First-principles data

We ran LDA on a Te_Br center in CuH₆N₂Br (C2/c, #15) (16.7% Te) and found that its net spin moment of the cell is 0.995 μB and its largest spin moment on one atom is 0.203 μB.
We ran PBEsol on Al₃RuNb₂ (P6₃/mmc, #194) and found that its bulk modulus is 178 GPa.